Computed values

Q: What does PET-OMAD-S (machine-learned potential) give for ordered Cd₀.₇₅Zn₀.₂₅Se [P-43m]?
A: The heat of formation is -0.6 eV per atom.

Q: What does PBEsol give for ordered CrAs₀.₅Sb₀.₅ [Pmn2₁]?
A: The average volume per atom is 17 Å3/atom.